formula & space group & theory & mean atomic volume [Å3/atom] \\
\hline
Al$_2$GaInN$_4$ & C2/m, No. 12 & PET-MAD-S 1.6+D3(BJ) (machine-learned potential) & 9.5 \\